First-principles data

crystal	symmetry	method	result
monoclinic Mn2Fe2Pt4Ni5	Cm	DFT (PBEsol)	enthalpy of formation -0.1 eV atom⁻¹
monoclinic Mg2Pd2TeSeO12	C2	MACE-MPA-0 (machine-learned potential)	lowest Γ-point phonon frequency excluding acoustic modes (imaginary reported as negative) 104.1 cm⁻¹